formula & space group & system & functional & remark & result \\
\hline
SrCdSi & I-4m2 & on the lattice of SrAgSi & HSE12s & - & calculated energy gap 0.00 eV \\
InPd7 & I4/mmm, tetragonal & uniaxial strain ε = +1% along [100] & PBEsol & - & min. optical phonon freq. at Γ (imag. as negative) 97.99 cm-1 \\
NiMgO2 & I41/amd, tetragonal & - & rigid-ion Morse (force field) & not the ground state & min. optical phonon freq. at Γ (imag. as negative) 187.6 cm-1 \\
ordered Sc0.25Al0.75N & Amm2, orthorhombic & - & DD-r2SCANH & - & calculated energy gap 4.71 eV \\